Computed values

Substitutional Sb on the Ge site in stannite Cu2GeHgS4 (growth conditions most conducive to defect formation) was studied in r2SCAN with HSE06 band edges, where its formation energy in the +1 charge state with the Fermi level at the valence band maximum equals 0.48 eV. Within r2SCAN with HSE06 band edges, H in an interstitial position in trigonal CaCu2S2 (space group P-3m1, #164) (growth conditions most conducive to defect formation) is found to have a formation energy in the +1 charge state with the Fermi level at the valence band maximum of 1.26 eV, a formation energy in the 0 charge state with the Fermi level at the valence band maximum of 2.21 eV and a formation energy in the -1 charge state with the Fermi level at the valence band maximum of 3.40 eV. Substitutional F on the Se site in chalcopyrite silver gallium diselenide (growth conditions most conducive to defect formation) was studied in r2SCAN with HSE06 band edges, where its formation energy in the +1 charge state with the Fermi level at the valence band maximum equals 0.53 eV and its formation energy in the -1 charge state with the Fermi level at the valence band maximum equals 2.78 eV. A Sr antisite on the Zn site in monoclinic PSbSr2Zn (space group P2_1/m, #11) (growth conditions most conducive to defect formation) was studied in r2SCAN+rVV10 with HSE06 band edges, where its formation energy in the 0 charge state with the Fermi level at the valence band maximum equals 1.60 eV. H in an interstitial position in cubic Ba2GaNbO6 (space group Fm-3m, #225) (growth conditions most conducive to defect formation) was studied in r2SCAN with HSE06 band edges, where its formation energy in the +1 charge state with the Fermi level at the valence band maximum equals -1.37 eV, its formation energy in the 0 charge state with the Fermi level at the valence band maximum equals 2.55 eV and its formation energy in the -1 charge state with the Fermi level at the valence band maximum equals 7.09 eV. Interstitial H in Sc2In4O9 (space group P-3c1) (in the growth that favours it most) was studied in r2SCAN with HSE06 band edges (remark: further charges may be stable), where its formation energy in the +1 charge state with the Fermi level at the valence band maximum equals -1.81 eV and its formation energy in the -1 charge state with the Fermi level at the valence band maximum equals 6.09 eV. Within r2SCAN with HSE06 band edges, a C monovacancy in T2-Al2C2Mg (space group P-3m1, #164) (growth conditions most conducive to defect formation) is found to have a formation energy in the +2 charge state with the Fermi level at the valence band maximum of -0.32 eV, a formation energy in the +1 charge state with the Fermi level at the valence band maximum of 1.38 eV, a formation energy in the 0 charge state with the Fermi level at the valence band maximum of 3.26 eV, a formation energy in the -1 charge state with the Fermi level at the valence band maximum of 5.48 eV, a formation energy in the -2 charge state with the Fermi level at the valence band maximum of 7.83 eV and a formation energy in the -3 charge state with the Fermi level at the valence band maximum of 10.79 eV. A Se monovacancy in beta-NaFeO2-type LISe (lattice site 4a (0.08 0.63 0.38), growth environment most favourable for its incorporation) was studied in r2SCAN+rVV10 with HSE06 band edges, where its formation energy in the +2 charge state with the Fermi level at the valence band maximum equals -0.70 eV, its formation energy in the +1 charge state with the Fermi level at the valence band maximum equals 0.51 eV, its formation energy in the 0 charge state with the Fermi level at the valence band maximum equals 1.12 eV, its formation energy in the -1 charge state with the Fermi level at the valence band maximum equals 3.58 eV and its formation energy in the -2 charge state with the Fermi level at the valence band maximum equals 6.23 eV. A Zr monovacancy in tetragonal GaPt2SbZr2 (space group I-42d, #122) (growth conditions most conducive to defect formation) was studied in r2SCAN with HSE06 band edges, where its formation energy in the -2 charge state with the Fermi level at the valence band maximum equals 4.35 eV, its formation energy in the -3 charge state with the Fermi level at the valence band maximum equals 5.13 eV and its formation energy in the -4 charge state with the Fermi level at the valence band maximum equals 6.08 eV. Within r2SCAN with HSE06 band edges, a Hf interstitial in triclinic Hf3O12Y4 (space group P-1, #2) (growth conditions most conducive to defect formation) (remark: further charges may be stable) is found to have a formation energy in the -2 charge state with the Fermi level at the valence band maximum of 17.03 eV. Interstitial Y in Y3Cu3Sb4 (space group I-43d) (in the growth that favours it most) was studied in r2SCAN with HSE06 band edges, where its formation energy in the +3 charge state with the Fermi level at the valence band maximum equals 4.78 eV and its formation energy in the +2 charge state with the Fermi level at the valence band maximum equals 5.19 eV. Substitutional Pm on the Mg site in antifluorite magnesium germanide (growth conditions most conducive to defect formation) was studied in r2SCAN with HSE06 band edges, where its formation energy in the +1 charge state with the Fermi level at the valence band maximum equals 0.80 eV and its formation energy in the 0 charge state with the Fermi level at the valence band maximum equals 1.30 eV.